As measured, unstrained CuI (zincblende, F-43m) has a band gap of 3.12 eV (4 K, exciton absorption series).
Q: What does PBEsol+D3 give for gamma-CuI in F-43m, no. 216 (biaxial ε_∥ = -2.25%, (111) plane)?
A: The calculated bandgap energy is 1.6 eV.

Task: estimate the r²SCAN result for AlCuO6Ti2 in R3, no. 146.
Answer: lowest zone-center optical phonon frequency (negative if imaginary) 84.99 cm⁻¹

Task: estimate the r²SCAN result for BiO3Sc in R3c, no. 161.
Answer: enthalpy of formation -2.6 eV/atom

Q: What does SevenNet-0 (machine-learned potential) give for Ga2PSb in Pmm2, no. 25?
A: The mean atomic volume is 25 Å³/atom.

Task: estimate the LDA result for Mg2Cd4S3Se3 in P3m1 (at 6 GPa).
Answer: conduction-band effective mass 0.13 m_0

Task: estimate the GGA-PBE result for NbReV2Zr2 in C2/m, no. 12 (biaxial ε_∥ = +3%, (010) plane).
Answer: mean atomic volume 18 Å³/atom

Task: estimate the GGA-PBEsol result for Ge2STe in Cm, no. 8 (biaxial ε_∥ = -2%, (100) plane).
Answer: mean atomic volume 22 Å³/atom

Q: What does GGA-PBE give for a sheet of LaTe3?
A: The electronic DOS in a window of about ±0.2 eV centered on the Fermi energy is 0.230 states/eV per atom.